DFT results

- CsCaICl2 [P4/mmm]: r2SCAN+rVV10 theoretical direct gap E_g^dir 5.32 eV, bandgap calculated with spin–orbit coupling (SOC) 4.92 eV
- K2CdF4 [Pbam]: r²SCAN Bader volume averaged over K sites 18.7 Å³, Bader volume averaged over Cd sites 15.1 Å³, Bader volume averaged over F sites 16.2 Å³